First-principles data

compound	symmetry	system	method	remark	result
polar orthorhombic hafnium(IV) oxide	Pca21, #29	C_O defect, O site type: 4 × Hf at mean 2.18 Å, spin polarization 0 μB at q = +4 and 1 μB at q = +3, metastable minimum used for q = +4	r²SCAN + one-dimensional multiphonon theory with HSE06 coupling	it has rearranged away from the named sites; the repulsion is overstated; depends on where the coupling is taken; such values missed their lab check badly, and real capture can be far faster	hole capture cross section by direct multiphonon emission at 300 K for the defect in charge state +3 5.2e-19 cm²
4H-carborundum	-	nearest-neighbor H_i–Si_C pair, at the h site of C, total magnetic moment 1 μ_B for q = 0 and 0 μ_B for q = -1, metastable configuration for q = -1	HSE06 + one-dimensional multiphonon theory	one charge is never the lowest (negative U); other routes probably dominate; such values missed their lab check badly, and real capture can be far faster	hole capture cross section by direct multiphonon emission at 300 K for the defect in charge state -1 3.3e-17 cm²; hole capture cross section by direct multiphonon emission at 150 K for the defect in charge state -1 5.5e-17 cm²; hole capture cross section by direct multiphonon emission at 450 K for the defect in charge state -1 3.3e-17 cm²; direct multiphonon rate coefficient for hole capture at T = 300 K into the defect with initial charge q = -1 3e-10 cm³/s; activation energy of the hole capture cross section near 300 K for charge state -1 -0.01 eV
diamond cubic elemental silicon	Fd-3m, #227	nearest-neighbor B_Si–Al_Si pair, spin magnetic moments of 1 and 0 μB in charge states -1 and -2, respectively	HISS + one-dimensional multiphonon theory with HSE06 coupling	the pair isn't bound at some charges; from an extrapolated curve; other routes probably dominate; such values missed their lab check badly, and real capture can be far faster	hole capture cross section by direct multiphonon emission at 300 K for the defect in charge state -2 1.1e-15 cm²